DFT results

In2Ge3Sb2 in Pc was studied in HSE06+D3, where its calculated bandgap energy equals 0.7 eV.

CuGa2RhS5 in P1 was studied in DFT (r2SCAN), where its cell volume per atom equals 19 A^3/atom.

Ta12O11 in P4/mmm was studied in DFT (r2SCAN), where its calculated bandgap energy equals 0.0 eV.

Within DFT (r2SCAN), Zn3InSi in I4mm is found to have a formation enthalpy of 0.1 eV per atom.